[GGA-PBEsol] junction of two C54 TiSi2(001) slabs with an interlayer of 11.9 carbon atoms per nm², named from the bottom of the stack upward, close-packed rows mutually parallel, a and c taken as the shortest and longest axes (remark: the same calculation in r2SCAN missed its lab check; an idealized interface; the parted faces rebuild; a lower structure may exist): W_sep (weakest cleavage plane) = 3.07 J/m²
[HSE] Σ41 (540)[001] symmetric tilt grain boundary in diamond-cubic Si (remark: not checked against measurements; may depend on the cell's size): separation work = 2.76 J/m²
[GGA-PBEsol] Cu/O/Cu sandwich with fcc (111) leads and an O coverage of 3 atoms/nm², written from bottom to top, close-packed rows parallel, upper lead a twin of the lower (remark: the same calculation in r2SCAN missed its lab check; an idealized interface): W_sep (weakest cleavage plane) = 2.65 J/m²
[RPBE] Σ5 (110)//(7-10) asymmetric [001] tilt boundary in fcc Rh (remark: not checked against measurements): separation work = 3.09 J/m²
[GGA-PBEsol] Σ7 (321)[-111] symmetric tilt grain boundary in CsCl-type RuAl (remark: not checked against measurements; the work of separation may be too high; may not be converged): separation work = 4.10 J/m²
[GGA-PBEsol] the Σ3 (22-1)/(001)[1-10] asymmetric tilt grain boundary in fcc Au (remark: not checked against measurements): separation work = 1.95 J/m²
[RPBE] Sigma 3 (22-1)/(001)[1-10] asymmetrical tilt GB in ZrN with the NaCl structure (remark: not checked against measurements; a lower structure may exist; the cut leaves faces that lie above the crystal's plain ones): separation work = 2.28 J/m²
[RPBE] hcp Ti (11-23)[1-100] symmetric tilt grain boundary (remark: not checked against measurements; the work of separation may be too high; may not be converged; may depend on the cell's size; the boundary is a wide layer): separation work = 3.23 J/m²
[RPBE] Σ13 (31-40) twin boundary in WC-type MoP (remark: not checked against measurements): separation work = 3.09 J/m²
[RPBE] 3.4 F atoms/nm² at the interface between CsCl-type NiAl(110) and CsCl-type NiAl(110), stack given from the bottom upwards, close-packed rows aligned (remark: the same calculation in r2SCAN missed its lab check; an idealized interface; the parted faces rebuild): W_sep (weakest cleavage plane) = 2.27 J/m²
[GGA-PBEsol] the Σ75 (7-51)[11-2] symmetric tilt grain boundary in diamond-cubic C (remark: not checked against measurements): separation work = 8.97 J/m²
[r²SCAN] the bcc W(110) / 7 F atoms per nm² / bcc W(110) junction, listed from the bottom up, close-packed rows parallel (remark: this method missed its lab check; an idealized interface; the parted faces rebuild): W_sep (weakest cleavage plane) = 3.25 J/m²
[GGA-PBEsol] Σ37 (750)[001] symmetric tilt grain boundary in bcc Ta (remark: not checked against measurements): separation work = 4.31 J/m²
[r²SCAN] (115)[1-10] symmetric tilt grain boundary in WSi2 with the C11b structure (remark: not checked against measurements; the work of separation may be too high; may not be converged): separation work = 3.34 J/m²
[GGA-PBEsol] bcc-Mo(110)/O/fcc-Cu(111) heterostructure with oxygen at an areal density of 15.5 atoms/nm², bottom-up sequence, lattice matching 11:14 (surface cells), largest strain 1.7%, in-plane rotation of close-packed rows 4° per successive crystal (remark: the same calculation in r2SCAN missed its lab check; an idealized interface; the parted faces rebuild): W_sep (weakest cleavage plane) = 1.17 J/m²
[GGA-PBEsol] bcc-W(110)/C/fcc-Cu(111) heterostructure with carbon at an areal density of 7 atoms/nm², bottom-up sequence, lattice matching 14:18 (surface cells), largest strain 1.3%, in-plane rotation of close-packed rows 6° per successive crystal (remark: the same calculation in r2SCAN missed its lab check; an idealized interface; a lower structure may exist): W_sep (weakest cleavage plane) = 3.06 J/m²
[RPBE] fcc Ir Σ3 (33-1)/(1 1 13) [1-10] asymmetric tilt grain boundary (remark: not checked against measurements; the cut leaves faces that lie above the crystal's plain ones): separation work = 4.22 J/m²
[GGA-PBEsol] the (41-52) twin boundary in WC-type WC (remark: not checked against measurements): separation work = 4.76 J/m²
[GGA-PBEsol] the Al-terminated θ-CuAl2(110) / 8.2 C atoms per nm² / Al2-terminated θ-CuAl2(110) junction, listed from the bottom up, close-packed rows parallel (remark: the same calculation in r2SCAN missed its lab check; an idealized interface; the parted faces rebuild; a lower structure may exist): W_sep (weakest cleavage plane) = 2.29 J/m²
[r²SCAN] Σ41 (338)[1-10] symmetric tilt grain boundary in bcc Mo (remark: not checked against measurements): separation work = 4.68 J/m²
[r²SCAN] (001)-oriented twin boundary within monoclinic ZrO2 (remark: not checked against measurements; may depend on the cell's size): separation work = 2.76 J/m²
[GGA-PBEsol] hcp Ru (11-28)[1-100] symmetric tilt grain boundary (remark: not checked against measurements): separation work = 4.87 J/m²
[r²SCAN] the Σ3 (110) twist grain boundary in bcc Fe (remark: not checked against measurements; r2SCAN probably overstates its magnetism): separation work = 4.74 J/m²
[r²SCAN] Σ43 (761)[-111] symmetric tilt grain boundary in fcc Al (remark: not checked against measurements; the work of separation may be too high): separation work = 1.75 J/m²
[HSE] the (100) twin boundary in monoclinic HfO2 (remark: not checked against measurements): separation work = 3.55 J/m²
[GGA-PBEsol] Σ17 [1-10](334) STGB of an fcc silver bicrystal (remark: not checked against measurements; a lower structure may exist; the cut leaves faces that lie above the crystal's plain ones; may depend on the cell's size): separation work = 1.91 J/m²
[r²SCAN] Σ3 (111)[1-10] symmetric tilt grain boundary in L12 Al3Sc (remark: not checked against measurements): separation work = 2.64 J/m²
[r²SCAN] (43-74) twin boundary in TaN of WC structure type (remark: not checked against measurements; a lower structure may exist): separation work = 3.83 J/m²
[r²SCAN] Σ3 (111)[1-10] symmetric tilt grain boundary in bcc Nb (remark: not checked against measurements; a lower structure of the clean boundary exists): separation work = 3.64 J/m²
[r²SCAN] beta-Ga2O3 (100) twin GB (remark: not checked against measurements): separation work = 1.34 J/m²
[RPBE] the Σ19 (331) twin boundary in B20 CoSi (remark: not checked against measurements; the boundary was relaxed in a higher electronic state): separation work = 2.88 J/m²
[r²SCAN] (10-11) twin boundary in corundum Al2O3 (remark: not checked against measurements; a lower structure may exist; the cut leaves faces that lie above the crystal's plain ones): separation work = 3.86 J/m²